{"compound": "surface reaction between RhCl(PF3)2* and BH2* giving Rh(PF3)2* and BH2Cl* on rhodium (111)", "method": "optB88-vdW//rev-vdW-DF2", "remark": "the same calculation in rev-vdW-DF2 missed its lab check; further bonds break past the saddle", "activation energy Ea (reference: reactants adsorbed separately) [eV]": 0.47}
{"compound": "step in which surface-bound cyclopentadienyl reacts with one O adatom to leave the CCHCHCHCH ring and OH bound to Ru(10-15)", "method": "RPBE//rev-vdW-DF2", "activation energy Ea (reference: reactants adsorbed separately) [eV]": 1.85}